Compound & Symmetry & System & Theory & Density of states within about 0.4 eV of the Fermi level [states/eV per atom] \\
\hline
Ta$_{7}$Se$_{12}$ & C2/m & substitutional Br on the Se site ($\mathrm{Br_{Se}}$) (site 2 of 4), 1 in 24 & HSE06+D3(BJ) & 0.313 \\
Ru$_{3}$Ir$_{2}$Cu$_{2}$Al$_{3}$ & P$\bar{1}$ & neutral Ru vacancy defect ($\mathrm{v_{Ru}}$) (8-fold site), 30-atom cell & r2SCAN+D3(BJ) & 0.806 \\